1. MnFe3Pd3Ni (No. 25): r2SCAN meta-GGA magnetic moment 1.87 μB/atom
2. SbOBr (P4/nmm): r2SCAN+rVV10 volume 19.8 Å³/atom
3. Ag2Au6GaSb (No. 5): GGA-PBEsol density 15.03 g/cm³, mean distance to the nearest neighbour 2.854 Å, lattice constant a 4.972 Å, lattice constant b 14.83 Å, lattice constant c 4.951 Å, β of the conventional cell 105.9 °
4. MnRh2Ni6 (No. 12): TM magnetic moment 0.80 μB/atom
5. MgMoIr2 (No. 123): PET-MAD-S 1.6 (machine-learned potential) (remark: without LO-TO splitting) highest zone-center phonon 318 cm-1
6. silane (SiH4) (No. 217): PET-OMat-S+D3(BJ) (machine-learned potential) shear modulus (Hill average) 3.12 GPa, Young's modulus (Hill average) 8.30 GPa, elastic constant C11 8.50 GPa, elastic constant C12 7.80 GPa, elastic constant C44 8.80 GPa, Poisson's ratio (Hill average) 0.328
7. MgAg2SiTeSe3 (No. 1): vdW-DF-C09 (remark: doubtful: it includes the strain energy of another functional's geometry) energy relative to the Cm order with 67% unlike pairs -14.78 meV/atom
8. HfVSe3Te (No. 6), FM state: DFT-LDA magnetic moment 0.19 μB/atom
9. CaMg5Se6 (C2/m), -0.8% biaxial strain in the (100) plane: GGA-PBEsol calculated smallest direct gap 2.425 eV
10. Ga3AlPAs3 (No. 25), under uniaxial strain of +1.5% in the [100] direction: SCAN volume 22.4 Å³/atom
11. Hf7NbC2N2 (No. 25): r2SCAN meta-GGA formation energy -1.06 eV/atom
12. Pt8Cu (No. 139): GFN1-xTB (tight binding) shear modulus (Hill average) 15.12 GPa, Young's modulus (Hill average) 44.10 GPa, elastic constant C11 196.9 GPa, elastic constant C12 169.1 GPa, elastic constant C13 163.0 GPa, elastic constant C33 199.1 GPa
13. PbMg5S4Se2 (No. 156): PET-OMat-S (machine-learned potential) (remark: without LO-TO splitting) highest zone-center phonon 362 cm-1
14. Cr3Mo3Ge2 (No. 155): PBEsol+SOC density of states within about 0.2 eV of the Fermi level 0.681 states/eV per atom
15. Ca2AuC (No. 63): PET-MAD-S 1.6 (machine-learned potential) (remark: without LO-TO splitting) highest zone-center phonon 437 cm-1
16. ordered PtGe0.5Sn0.5 (No. 59): HSE12 calculated band gap 0.00 eV